Computed values

1. monoclinic Al3InN3P (space group Pm): r2SCAN meta-GGA unit-cell parameter a 5.582 Å, lattice parameter b 3.366 Å, cell parameter along the c axis 5.842 Å
2. cubic PdP3 (space group Im-3): r2SCAN meta-GGA unit-cell parameter a 8.180 Å [experiment: a = 7.705 Å (skutterudite, X-ray powder diffraction)]
3. SrScSb (space group P4/nmm), Ti substituting for Sc, 1 in 8: DFT (PBEsol) unit-cell parameter a 4.498 Å, cell parameter along the c axis 8.548 Å, average bond length at the dopant site (8 nearest neighbors) 3.035 Å, relative change in volume per atom -1.008 %
4. MgSnO3 (space group R3c): HSE06 hybrid DFT unit-cell parameter a 5.231 Å, cell parameter along the c axis 14.03 Å, density 5.724 g/cc, ⟨dNN⟩ 2.031 Å, min. internuclear distance 2.030 Å
5. monoclinic Al2Ga2NP3 (space group Pm), Si replacing Al (site 1 of 4), 1 out of 8: r2SCAN meta-GGA unit-cell parameter a 7.408 Å, lattice parameter b 3.678 Å, cell parameter along the c axis 10.32 Å, average bond length at the dopant site (4 nearest neighbors) 2.228 Å, relative change in volume per atom -0.682 %
6. monoclinic Au2AgCsSe2 (space group C2/m), K replacing Cs, 1 out of 6: r2SCAN meta-GGA unit-cell parameter a 10.13 Å, lattice parameter b 6.461 Å, cell parameter along the c axis 5.829 Å, average bond length at the dopant site (18 nearest neighbors) 4.017 Å, relative change in volume per atom -1.840 %
7. SnCu2LaSb, slab model of the (110) surface, thickness ≈ 9 Å, indexed as {100} in the underlying tetragonal cell: DFT (PBEsol) unit-cell parameter a 4.429 Å, lattice parameter b 10.62 Å, ⟨dNN⟩ 2.677 Å, thickness between the outermost atoms 7.204 Å
8. rhombohedral Zn2Cd2KAs3 (space group R-3m), Se replacing As (4-fold site), 1 out of 12: r2SCAN meta-GGA unit-cell parameter a 4.299 Å, cell parameter along the c axis 36.85 Å, average bond length at the dopant site (4 nearest neighbors) 2.698 Å, relative change in volume per atom 0.441 %
9. rhombohedral InSb2Se (space group R3m): r2SCAN+D3(BJ) unit-cell parameter a 4.098 Å, cell parameter along the c axis 23.62 Å, density 6.341 g/cc, ⟨dNN⟩ 2.797 Å, mean interlayer spacing ⟨d⟩ 7.875 Å
10. Na2ScCrSe4 (space group P2/m), Cd substituting for Cr, 1 in 4: r2SCAN meta-GGA unit-cell parameter a 6.653 Å, lattice parameter b 3.867 Å, cell parameter along the c axis 7.290 Å, average bond length at the dopant site (6 nearest neighbors) 2.816 Å, relative change in volume per atom 1.928 %
11. monoclinic Co2La6N (space group C2/m): DFT (PBEsol) unit-cell parameter a 14.80 Å, lattice parameter b 3.860 Å, cell parameter along the c axis 8.964 Å, density 6.477 g/cc, ⟨dNN⟩ 2.517 Å, cell angle beta (conventional cell) 104.9 deg
12. cubic AuYCaGe (space group F-43m), Ga replacing Ge, 1 out of 8: r2SCAN meta-GGA unit-cell parameter a 7.185 Å, average bond length at the dopant site (8 nearest neighbors) 3.141 Å, relative change in volume per atom 0.044 %
13. monoclinic KCNSe (space group P21/c): HSE06 hybrid DFT unit-cell parameter a 4.609 Å, lattice parameter b 7.824 Å, cell parameter along the c axis 12.09 Å, density 2.220 g/cc, ⟨dNN⟩ 1.745 Å, cell angle beta (conventional cell) 98.62 deg [experiment: density 2.347 g/cm³]
14. hexagonal TaTi3C2 (space group P63/mmc), F replacing C, 1 out of 16: r2SCAN meta-GGA unit-cell parameter a 3.027 Å, cell parameter along the c axis 19.62 Å, average bond length at the dopant site (6 nearest neighbors) 2.244 Å, relative change in volume per atom 0.051 %
15. rhombohedral PtPbNi2O6 (space group R3): DFT (PBEsol) unit-cell parameter a 5.234 Å, cell parameter along the c axis 13.91 Å
16. trigonal Nb3Ti3Hf2C4 (space group P3m1): r2SCAN meta-GGA unit-cell parameter a 3.116 Å, cell parameter along the c axis 20.01 Å
17. rhombohedral Al4C3, S replacing C (6-fold site), 1 out of 21: r2SCAN meta-GGA unit-cell parameter a 3.372 Å, cell parameter along the c axis 25.03 Å, average bond length at the dopant site (6 nearest neighbors) 2.497 Å, relative change in volume per atom 2.435 %
18. orthorhombic TaRb3S2Se2 (space group Fmm2), As replacing S, with 12.5% arsenic: HSE06 hybrid DFT unit-cell parameter a 10.48 Å, lattice parameter b 12.82 Å, cell parameter along the c axis 8.552 Å, average distance from the dopant site to its nearest neighbor 2.455 Å, relative change in volume per atom 1.074 %
19. KNaCuAs (space group P21/m), Cd substituting for Cu, 1 in 8: r2SCAN meta-GGA unit-cell parameter a 5.733 Å, lattice parameter b 5.437 Å, cell parameter along the c axis 6.533 Å, average bond length at the dopant site (2 nearest neighbors) 2.534 Å, relative change in volume per atom 2.172 %
20. RuTlTeO6 (space group P312): DFT (PBEsol) unit-cell parameter a 5.256 Å, cell parameter along the c axis 5.091 Å
21. Ta4N5 (space group I4/m), C substituting for N (4-fold site), 1 in 20: r2SCAN meta-GGA unit-cell parameter a 6.906 Å, cell parameter along the c axis 4.258 Å, average bond length at the dopant site (4 nearest neighbors) 2.066 Å, relative change in volume per atom 0.607 %
22. zinc-blende AlP (space group F-43m), Ir substituting for Al, 1 in 27: r2SCAN meta-GGA unit-cell parameter a 5.472 Å, average bond length at the dopant site (4 nearest neighbors) 2.300 Å, relative change in volume per atom -0.410 %
23. rhombohedral In2ScKBr6 (space group R3), Pb replacing In (site 2 of 2), 1 out of 6: r2SCAN meta-GGA unit-cell parameter a 7.904 Å, cell parameter along the c axis 19.97 Å, average bond length at the dopant site (6 nearest neighbors) 3.093 Å, relative change in volume per atom 0.682 %
24. tetragonal La4Ba2As3N2 (space group I4/mmm): r2SCAN meta-GGA unit-cell parameter a 4.917 Å, cell parameter along the c axis 25.84 Å